First-principles data

ωB97X-D3(BJ) gives the vapor-phase conversion of CoCl₂ and AlI₃ into CoClI and AlClI₂ by exchange of ligands a length of the new cobalt–iodine bond in the first reaction product of 2.40 Å, a Co-I Mayer BO (bond formed, product 1) of 1.27 and a Hirshfeld charge q(Co) in the first product of 0.38 e.